compound; symmetry; case; method; remark; E_vac − EF [eV]; experiment
ordered CoGe₀.₅Si₀.₅; P2₁, monoclinic; (0 0 1) slab, 9.1 Å slab; DFT-PBE; -; 4.49; -
Al₂Ti₄CN; P-3m1, trigonal; (10-10) slab, 13.0 Å slab; DFT-PBEsol; -; 3.80; -
PtIrGe₂; Pmn2₁, orthorhombic; (0 1 0) slab, 11.0 Å slab; DFT-PBE; -; 4.80; -
alpha-MoGe₂; -; (1 0 0) slab, 12.6 Å slab; DFT-PBEsol; -; 4.85; -
PdLi; -; (11-20) surface slab, about 10 Å thick, with silver in place of the outermost lithium; DFT-PBE; -; 4.41; -
Y2PtPdBi2; R3m; (11-20) surface, 7.0 Å film; DFT-PBEsol; doubtful; 3.77; -
WSi2; -; (110) film, about 11 Å thick; DFT-PBEsol; -; 4.39; -
Mo₂TiWTe₈; Pm, monoclinic; freestanding sheet, 1-layer; PBE+D3(BJ); doubtful; 4.85; -
bcc Fe; Im-3m, cubic; (0 0 1) slab, 7.1 Å slab; DFT (r2SCAN); -; 3.71; work function = 4.4 eV ((001) face, approximate value)
W; -; (1 1 1) slab, 7.3 Å slab; DFT-PBEsol; -; 4.37; work function = 4.49 eV (bcc, (111) face, mean of 11 values, field emission)
NaCl-type LaTe; -; (1 1 0) slab, 13.6 Å slab; DFT (r2SCAN); -; 2.66; -
B19 PdTi; Pmma, orthorhombic; (1 1 0) slab, 9.6 Å slab; DFT (r2SCAN); -; 4.12; -
MoWC; Pna2₁, orthorhombic; (0 1 0) slab, 12.2 Å slab; DFT-PBEsol; -; 4.30; -
tetragonal SrSi₂; -; (1 1 0) slab, 6.2 Å slab; PBE+D3; -; 3.41; -
ordered NiGe₀.₅Si₀.₅; Pmn2₁, orthorhombic; (1 0 0) slab, 6.7 Å slab; DFT-PBE; -; 4.65; -
NiMo; P4/mmm, tetragonal; (1 0 1) slab, 6.4 Å slab; vdW-DF-cx; -; 4.83; -
HfCeN₂; P4/mmm, tetragonal; (1 1 0) slab, 9.5 Å slab; DFT-PBEsol; -; 1.80; -
Ga2AlSb3; Imm2; (010) surface, 6.5 Å film; DFT-PBEsol; -; 4.84; -
ordered PtSi₀.₅Ge₀.₅; Pmc2₁, orthorhombic; (0 1 0) slab, 18.3 Å slab; DFT-PBE; -; 4.59; -
CuSn4; Ccce; (110) surface, 8.3 Å film; DFT-PBE; -; 4.02; -
SnAlN₂Br; I-4m2, tetragonal; (1 0 0) slab, 5.5 Å slab; DFT (LDA); -; 5.50; -
SrIn₃; P6₃/mmc, hexagonal; (0001) slab, 7.5 Å slab; PBE+D3(BJ); -; 3.01; -
rock-salt BiLu; Fm-3m, cubic; (0 0 1) slab, 6.2 Å slab; DFT-PBE; -; 4.13; -
ε-FeSi; P213; (001) surface, 4.4 Å film; DFT-PBE; doubtful; 4.65; -
Rh; -; (0 0 1) slab, 7.7 Å slab; PW91; -; 5.15; Rh (fcc, Fm-3m): work function = 4.8 eV (photoelectric)
ordered PdSn₀.₅Ge₀.₅; Pmn2₁, orthorhombic; (1 0 0) slab, 5.3 Å slab; DFT-PBEsol; -; 4.39; -
Ti₃N₂; R-3c, rhombohedral; (0001) slab, 9.5 Å slab; DFT (r2SCAN); -; 4.53; -
TaTiN₂; P-3m1, trigonal; (10-10) slab, 12.7 Å slab; r²SCAN+SOC; -; 4.18; -
ordered TiSi₀.₅Ge₀.₅; C2/m, monoclinic; (0 1 0) slab, 5.4 Å slab; PW91; -; 4.07; -
InBi; -; (100) film, about 7 Å thick, with As for the outermost Bi; DFT-PBE; -; 4.39; -
GaAl2; Immm; (001) surface, 17.4 Å film; rev-vdW-DF2; -; 4.35; -
CdRh₂La₂; P4/mbm, tetragonal; (1 0 0) slab, 11.4 Å slab; DFT-PBEsol; -; 2.66; -